Within rev-vdW-DF2, an ordered monolayer of the carboxylic acid C13H26O2 (R-COOH → RCOO* + ½ H2, R = dodecyl) on adsorbate-free Cu(110) surface (grafting density 3.72 molecules/nm², 1 per simulation cell) (remark: not checked against measurements; a thicker slab binds a little more weakly) is found to have a ΔE_rxn per molecule (vs uncoated surface + gas, negative if favourable) of -2.07 eV and an energy change per unit area on reaction of the gas with the uncoated surface (negative if energy is released) of -7.7 eV/nm².

An ordered monolayer of the carboxylic acid C8H8O2 (R-COOH → RCOO* + ½ H2, R = benzyl) on adsorbate-free Al(111) surface (grafting density 3.63 molecules/nm², 1 per simulation cell) was studied in rev-vdW-DF2 (remark: not checked against measurements; a thicker slab binds a little more weakly), where its ΔE_rxn per molecule (vs uncoated surface + gas, negative if favourable) equals -2.31 eV and its energy change per unit area on reaction of the gas with the uncoated surface (negative if energy is released) equals -8.4 eV/nm².